compound; space group; system; functional; remark; result
Hf2Ru2VN5; I4/mmm; -; LDA; -; "spin polarization P close to the Fermi level 21.31 %; maximum spin magnetic moment on a single atom 0.517 Bohr magnetons"
VFeIrGe; F-43m; -; PBE; "not the ground state; doubtful"; spin polarization P close to the Fermi level 58.49 %
V3S4Se2; P-3m1; +1% uniaxial strain along [11-20]; PBE+D3(BJ); -; "spin polarization P close to the Fermi level 1.01 %; maximum spin magnetic moment on a single atom 0.455 Bohr magnetons; strain energy per atom 0.520 meV atom⁻¹; uniaxial stress (tension positive) 1.397 GPa"
HfTi2VO8; Pmmm; -; PBE; -; "spin polarization P close to the Fermi level 91.60 %; maximum spin magnetic moment on a single atom 1.005 Bohr magnetons"